Calculated properties

## tetragonal silicon(IV) sulfide (I-42d), biaxial ε∥ = -1.6%, (001) plane
GGA-PBEsol results
energy relative to the unstrained structure: 0.870 meV/atom
mean biaxial stress (tension positive): -0.345 GPa

## Pt2Cu3 (R-3m), biaxial ε∥ = +2.4%, (0001) plane
SevenNet-l3i5 (machine-learned potential) results
energy relative to the unstrained structure: 15.94 meV/atom
mean biaxial stress (tension positive): 7.399 GPa

## B3N2As (I-4m2), -2.4% uniaxial strain along [001]
GFN1-xTB (tight binding) results
energy relative to the unstrained structure: 6.406 meV/atom
uniaxial stress (tension positive): -10.25 GPa

## mercuric telluride (F-43m), ε_[111] = -1%, uniaxial
r2SCAN+rVV10 results
energy relative to the unstrained structure: 0.501 meV/atom
uniaxial stress (tension positive): -0.483 GPa